Calculated properties

trigonal Cd2HgSTe2 (P3m1) | r2SCAN | mean atomic volume 32 Å3/atom
hexagonal ordered Ta0.5Nb0.5Co2 (P-6m2), +2% biaxial (0001) strain at constant perpendicular cell length | PBEsol (remark: doubtful) | E_strained − E_unstrained 15.18 meV per atom
In2SbAs (P-4m2) | PBEsol | mean atomic volume 31 Å3/atom
rhombohedral ordered Hf0.6Ti0.4N (R-3m), -0.8% equibiaxial strain in (0001) | MACE-MPA-0 (machine-learned potential) | mean atomic volume 11 Å3/atom
tetragonal ordered Ga0.5Al0.5P (P-4m2) | PBE (remark: without LO-TO splitting) | highest phonon wavenumber at q = 0 (without LO–TO splitting) 423 cm⁻¹
RbKAs2F12 (P-1), -1.6% biaxial strain in the (001) plane | PBEsol | E_strained − E_unstrained 0.624 meV per atom | mean in-plane normal stress in the tension-positive convention -0.425 GPa
trigonal ordered AlSe0.25S0.75 (P3m1) | PBE+D3(BJ) | average electron effective mass 0.51 m_e
tetragonal ordered HfSn0.25Ge0.25Si0.5O4 (P-4m2), under uniaxial strain of +1.6% in the [001] direction | MACE-MPA-0 (machine-learned potential) | E_strained − E_unstrained 2.861 meV per atom | longitudinal stress in uniaxial tension (+) or compression (−) 4.661 GPa
trigonal Zn3Mg3S5Se (P3m1) | PET-OMat-S (machine-learned potential) | B0 59 GPa
AsP, 2D form, +0.75% in-plane biaxial strain | HSE06@PBE | calculated band gap 1.3 eV
orthorhombic CuHg2P (Cmcm) | PBEsol | enthalpy of formation 0.2 eV atom⁻¹
AgCuS (Cmcm), +2.25% biaxial strain in the (100) plane | PBEsol (remark: doubtful) | strain perpendicular to the (100) plane -2.072 %
cubic NiTiLa2O6 (Fm-3m) | r2SCAN | enthalpy of formation -3.2 eV atom⁻¹
monoclinic PbSi2N4 (Pm) | LDA (remark: doubtful: it includes the strain energy of another functional's geometry) | enthalpy of formation -0.4 eV atom⁻¹
Hf2Sn2TeS3Se4, sheet | HSE06@PBE (remark: doubtful) | ionization energy 6.3 eV
tetragonal vanadium dioxide (I4/mmm), FM state | PBEsol | enthalpy of formation -2.4 eV atom⁻¹; vs lab value: V2O4 (P21/c): formation enthalpy = -342 kcal/mol (298 K)